Computed values

USbBi (P4/nmm), biaxially strained by +1.2% in the (100) plane | PBEsol | net moment: 0.7 μB per atom
SrZn5 (F-43m), in the unit cell of SrAg5 | r2SCAN | calculated band gap: 0.0 eV